First-principles data

With LAK, we obtain for W substituting for Mo in an amorphous Al2O3 capacitor with Mo(110) electrodes and 6.2 additional O atoms per nm² (in the electrode's outer plane at interface 1, at a site bonded to 6 Mo + 3 O, 8.9×10¹³ per cm²) (remark: one site in one model; another form of the defect shifts it differently; only its sign was checked against measurements) a shift of the electron barrier (positive if the effective work function rises) of -0.02 eV.

With RPBE, we obtain for Ir(111)-supported Re4 cluster (lowest form found, unreacted with the surface) (remark: the same calculation in r2SCAN+rVV10 missed its lab check) a binding energy per atom against isolated adatoms (positive if bound) of 0.74 eV, an energy to detach one atom as an isolated adatom of 0.96 eV, an energy per atom relative to the bulk metal of 1.42 eV, a binding energy per atom against free atoms (positive if bound) of 5.62 eV and an energy to split into adsorbed clusters of 2 and 2 atoms of 1.79 eV.